Crystal	Space group	Case	Method	Remark	Result
RhSi	Pnma, no. 62	silicon vacancy (V_Si)	PBEsol + transition-state theory with r2SCAN vibrations	the same calculation in r2SCAN missed its lab check on diffusion in compounds	log10 of the defect's own diffusion coefficient in cm²/s at 300 °C (along a) -16.8
the transition state of the gas-phase reaction HfCpCl3 + Si(OCH3)(OSiH3)3 → Hf(OSi(OSiH3)3)CpCl2 + CH3Cl	-	singlet path; second reactant: a molecular model of a methoxy group; surface modeled: silica	ωB97X-D3(BJ)	-	Hf-Cl distance (breaking bond) 2.53 Å; Hf-Cl Mayer bond order (breaking bond) 0.62; C-O distance (breaking bond) 2.16 Å; C-O Mayer bond order (breaking bond) 0.26; Hf-O distance (forming bond) 2.10 Å; Hf-O Mayer bond order (forming bond) 0.56
reaction TiCpCl3* + Si* → TiCpCl2* + SiCl* on Si-terminated C54-TiSi2(111)	-	-	optB88-vdW//rev-vdW-DF2	the same calculation in rev-vdW-DF2 missed its lab check; the surface itself rearranges; the barrier may be too low, as DFT didn't follow the whole path; DFT didn't follow the whole path; the saddle is mainly another motion than the bond's breaking	activation barrier from the separately adsorbed reactants 0.64 eV
amorphous multicomponent oxide with In, Ga and Zn cations in a mole ratio of 1:2:1	-	O atom (bonded to 1 In and 2 Ga; 2.51 Å from the defect) at interstitial H (charge -1; as H on metal; nearest metals In at 1.8 Å, Ga at 2.2 Å, Ga at 2.7 Å, Zn at 3.1 Å and In at 3.1 Å)	r2SCAN	such values missed their lab check; a learned potential made the glass; usually not the lowest form at this charge	quadrupole coupling C_Q of ¹⁷O 4.46 MHz; field-gradient asymmetry η 0.86